Computed values

DFT (r2SCAN) predicts that a Ga atom (with a share of the trapped electrons; neighbours O at 1.84, 1.88 and 1.89 Å; nearest metal In at 2.63 Å; 2.2 Å from the defect) at an O vacancy holding one H (charge -1; as H on metal; the missing O was bonded to 1 In and 3 Ga; nearest metals Ga at 2.0 Å, Ga at 2.2 Å, Ga at 2.5 Å, In at 2.5 Å and In at 2.9 Å) in amorphous form of InGaZnO4 (remark: a learned potential made the glass; metals trap two of the electrons, and in HSE06 such forms are almost never as stable as charge +1) has an additional s electron count in the atom's sphere compared with its defect-free value of 0.07.